Computed values

Calculations on the reaction O-H* + Ni(acac)2 → O-Ni(acac)* + Hacac (first ligand exchange) on α-cristobalite SiO$_{2}$(101) with 4.9 Q3 silanols (single Si-OH) per nm² (1.63 nm² cell) with r²SCAN+rVV10 (remark: its electronic state is in doubt) yield a TS distance between the H and O atoms that become bonded of 1.58 Å, a TS distance between the Ni and O atoms that become bonded of 2.13 Å, a TS bond length of the O–H bond that is cleaved of 1.00 Å, a TS bond length of the shorter of the two Ni–O bonds that are cleaved of 1.82 Å, a R(Ni-O) in the transition-state geometry, longer of the two bonds broken of 2.32 Å and a lower bound on the imaginary mode frequency at the first-order saddle point of 129 cm⁻¹.